Simulation summary

1. ScIn$_2$YO$_6$ (space group P1): r²SCAN (remark: doubtful) directional harmonic mean hole mass ⟨1/m$_h$*⟩⁻¹ 3.391 m0